Simulation summary

| Compound | Symmetry | System | experiment | Functional | Remark | Theoretical band gap Eg [eV] |
|---|---|---|---|---|---|---|
| Nb5Mo4Fe | P4/mmm | - | - | HISS | - | 0.00 |
| Nb2VRu6Zn3 | Immm | - | - | r2SCAN meta-GGA | - | 0.00 |
| ZnSnO3 | Pnc2 | (010) surface, 3.9 Å film | ZnSnO3 (phase not stated): band gap 3.5 eV (1e+20 carriers per cm³) | HISS | - | 3.14 |
| VNbC | C2/m | (010) slab, t_film = 4.5 Å | - | HSE06 hybrid DFT | - | 0.00 |
| ZrHfS2Se2 | Cm | two-dimensional crystal, 1-layer | - | sX-LDA | - | 1.14 |
| AgAu4Pd4 | I4/mmm | (100) slab, t_film = 16.9 Å | - | HSE06 hybrid DFT | - | 0.00 |
| Zn3Pd2Ti | P4mm | (110) slab, t_film = 4.5 Å | - | GGA-PBEsol | - | 0.00 |
| Pb3SnS4 | C2/m | - | - | HSE03 | - | 0.41 |
| NiScLaS3 | P21/m | - | - | r²SCAN+rVV10 | - | 0.00 |
| ZnIr4Nb3 | P4/mmm | (110) slab, t_film = 8.1 Å | - | HSE06 hybrid DFT | - | 0.00 |
| GaZn2Ag | R3m | - | - | TM | - | 0.00 |
| WRu3CoSi5 | P4mm | - | - | HISS | - | 0.00 |
| Pd2CoHf6 | Amm2 | (010) slab, t_film = 6.9 Å | - | HSE06 hybrid DFT | - | 0.00 |
| Sn3Se4 | R-3m | - | - | HSE12s | - | 0.00 |
| W2TaTi | Imm2 | - | - | WC | - | 0.00 |
| Sn4CuCo | P4/mmm | (101) slab, t_film = 10.8 Å | - | HSE06 hybrid DFT | - | 0.00 |
| Al5Co6Ta | Cmmm | (010) slab, t_film = 18.3 Å | - | HSE06 hybrid DFT | - | 0.00 |
| Mo12SnPb3 | Fm-3 | - | - | r2SCAN meta-GGA | - | 0.00 |
| Mg2CdSc6In3 | C2/m | - | - | HSE06 hybrid DFT | - | 0.00 |
| CuMgNaF6 | P312 | (11-20) slab, t_film = 10.3 Å | - | HISS | doubtful: the run may have ended in a false, metastable or unconverged electronic or spin state | 3.61 |
| Zn2HgMgTe4 | Fmm2 | - | - | B1WC | - | 1.77 |
| BiPd3 | Pmma | (100) slab, t_film = 21.1 Å | - | HSE12 | - | 0.00 |
| In3Ti2 | P4/m | (110) slab, t_film = 9.5 Å | - | r2SCAN meta-GGA | - | 0.00 |
| HfMg2O4 | C2/m | (100) slab, t_film = 21.1 Å | - | HISS+SOC | - | 6.41 |
| Rh2RuTa | Cmcm | - | - | HSE06 hybrid DFT | - | 0.00 |
| Al3Co2 | R-3m | (10-11) slab, t_film = 7.1 Å | - | HSE12 | - | 0.00 |
| Na4MgGe2Se6 | C2 | - | band gap 2.53 eV | r2SCAN meta-GGA | - | 2.32 |
| WCr | Imma | (001) surface, 8.5 Å film | - | PBEsol+DMFT | - | 0.00 |
| Pb2O3 | - | slab cut parallel to the (001) plane, ca. 9 Å thick | - | GGA-PBEsol | - | 0.77 |
| FePd6Au5 | Cmmm | (010) surface, 6.0 Å film | - | HSE06 hybrid DFT | - | 0.00 |
| Bi | P63/mmc | (10-10) slab, t_film = 9.3 Å | Bi (phase not stated): band gap 0.8 eV (monolayer, planar honeycomb bonded to SiC(0001), topologically nontrivial gap) | HSE06 hybrid DFT | - | 0.00 |
| fluorite-type Sn2Pt | - | (110) slab, t_film = 9.1 Å | - | HSE12s+SOC | - | 0.00 |